DFT results

| crystal | symmetry | case | functional | remark | result |
|---|---|---|---|---|---|
| orthorhombic SrBiO2I | Cmcm, no. 63 | - | PBE+D3(BJ) | - | calculated band-gap energy 2.85 eV |
| AlCu2InO4 | P-3m1 | -2.4% biaxial strain in the (0001) plane | DFT-PBEsol | - | calculated Eg (direct) 1.291 eV |
| tetragonal Sn3GeSe4 | I4/mmm, no. 139 | - | DFT (r2SCAN) | - | density 5.944 g/cm^3; mean nearest-neighbor separation 2.905 Å; lattice parameter a 5.933 Å; cell parameter along the c axis 23.64 Å |
| rhombohedral Mg2BiCl | R3m, no. 160 | - | PBE+D3(BJ) | without LO-TO splitting | ω_max(Γ) 274 1/cm |
| monoclinic SnSiO4 | P21, no. 4 | - | SevenNet-0 (machine-learned potential) | - | minimum optical phonon frequency ω_min at the Γ point (imaginary modes negative) 39.51 1/cm |
| trigonal Cd2SeTe | P3m1, no. 156 | - | PET-OMat-S (machine-learned potential) | - | mean atomic volume 33.1 Å3/atom |
| monoclinic yttrium tantalate (YTaO4) | P21, no. 4 | - | DFT-PBEsol | - | average electron effective mass 1.39 m_e |
| trigonal AuCu3Sn4 | P-3m1, no. 164 | +2.4% shear strain between [11-20] and [1-100] | DFT-PBE | - | mean nearest-neighbor separation 2.652 Å; minimum distance from Au to its nearest neighbors 2.708 Å; maximum distance from Au to its first-shell neighbors 2.866 Å |
| BiFeO2S | P4mm | - | PET-OMat-S (machine-learned potential) | - | mean atomic volume 16.9 Å3/atom |
| Al2SnWO8 | Cm | +2.25% shear strain between [100] and [010] | HSE06@PBE | - | calculated band-gap energy 3.82 eV |
| tetragonal Ba2HfZrO6 | P4/mmm, no. 123 | at 12 GPa | DFT-PBE | - | mean atomic volume 14.0 Å3/atom |
| GaAlB2N4 | P3m1 | +1.5% biaxial strain in the (0001) plane | DFT-PBEsol | - | harmonic mean of the directional hole effective masses 1.079 m_e; strain-induced change in total energy 6.294 meV atom⁻¹; mean in-plane normal stress in the tension-positive convention 8.072 GPa |
| WC | Fm-3m | on the lattice of TaC | DFT-PBEsol | - | mean nearest-neighbor separation 2.222 Å; average distance from the W site to its 6 nearest neighbors 2.222 Å |
| orthorhombic LiCr3O8 | Pnnm, no. 58 | +2% uniaxial strain along [001] | vdW-DF-cx | not the ground state | maximum spin magnetic moment on a single atom 2.564 μB |
| trigonal TiSnS3Se | P3m1, no. 156 | on the lattice of HfSnS3Se | DFT (LDA) | doubtful: the gap is so narrow that the bands may be crossed or inverted | calculated Eg (direct) 0.272 eV |
| monoclinic bismuth (Bi) | C2/m, no. 12 | - | DFT-PBE | - | DOS within ~0.4 eV of EF 0.576 states/eV per atom; energy per atom referenced to the Pm-3m structure -4.53 meV atom⁻¹ |